* In9NiCoK (P-6m2), (10-10)-plane biaxial strain: -2.4%: TPSS (remark: doubtful: the k-mesh, or the interpolation on it, may be too coarse) electronic density of states near the Fermi level (within about 0.4 eV) 0.322 states/eV per atom
* Mn5Co9 (P3m1): GGA-PBEsol electronic density of states near the Fermi level (within about 0.4 eV) 1.380 states/eV per atom, spin polarization ratio near the Fermi energy 0.79 %, largest local magnetic moment (spin contribution) 1.444 Bohr magnetons
* Co9NbTi2 (Cmmm), ε_[100] = +1.2%, uniaxial: GGA-PBEsol electronic density of states near the Fermi level (within about 0.4 eV) 1.327 states/eV per atom, strain energy 1.555 meV per atom, tension-positive uniaxial stress 3.995 GPa
* TaSiCSn (P3m1): r²SCAN electronic density of states near the Fermi level (within about 0.4 eV) 0.616 states/eV per atom
* CaMo6S8 (R-3), +1.6% uniaxial deformation along [0001], cell otherwise fixed: revPBE (remark: doubtful) electronic density of states near the Fermi level (within about 0.4 eV) 0.463 states/eV per atom
* Al3N2P (P3m1), keeping the Ga3N2P lattice: GGA-PBE electronic density of states near the Fermi level (within about 0.4 eV) 0.060 states/eV per atom
* TiSiGe (C2/m), ε_biax = +2.4% in the (001) plane, all other strains zero: DFT-LDA electronic density of states near the Fermi level (within about 0.4 eV) 0.356 states/eV per atom, strain energy 15.01 meV per atom, average in-plane stress (tensile positive) 6.490 GPa
* Al7CuRu8 (I4/mmm), (001)-plane biaxial strain: +1%: GGA-PBEsol electronic density of states near the Fermi level (within about 0.4 eV) 0.842 states/eV per atom, strain energy 2.658 meV per atom, average in-plane stress (tensile positive) 3.202 GPa